DFT results

AuIn4AlTe8 (P-42m); PBEsol; mean electron effective mass 0.07 m_e
BaSrBeAs2 (Cmc21); PBEsol; shear modulus (Hill average) 24.84 GPa; Young's modulus (Hill average) 62.08 GPa; Poisson's ratio (Hill average) 0.249; longitudinal speed of sound in a polycrystal 4.027 km/s; transverse speed of sound in a polycrystal 2.326 km/s; elastic Debye temperature 253.9 K
HgP2 (I4122); PET-OMAD-S (machine-learned potential); bulk modulus 48 GPa
TaBiO5 (P4/n); MACE-MPA-0 (machine-learned potential) (remark: without LO-TO splitting); highest zone-center phonon frequency 679 cm-1